DFT results

DFT-LDA predicts that a (100) slab of TiNiSi2 (about 8 Å thick (on the ordered crystal's own axes), with Ta for the outermost Ti) has an electronic density of states near the Fermi level (within about 0.2 eV) of 0.505 states/eV per atom.